First-principles data

[PBE] CdHg4Te5 (I-4m2, No. 119), biaxially strained by +0.75% in the (100) plane: lattice constant c = 33.29 Å, density = 6.952 g/cm³, mean distance to the nearest neighbour = 2.884 Å, shortest distance from Cd to its first shell of neighbours = 2.876 Å, longest distance from Cd to its first shell of neighbours = 2.883 Å, strain normal to the (100) plane = -0.642 %
[PBEsol] Al3In (I4/mmm, No. 139), biaxially strained by -1% in the (001) plane (remark: doubtful: the k-mesh, or the interpolation on it, may be too coarse): lattice constant c = 8.435 Å, density = 4.394 g/cm³, mean distance to the nearest neighbour = 2.962 Å, shortest distance from Al to its first shell of neighbours = 2.962 Å, longest distance from Al to its first shell of neighbours = 2.972 Å, strain normal to the (001) plane = 1.284 %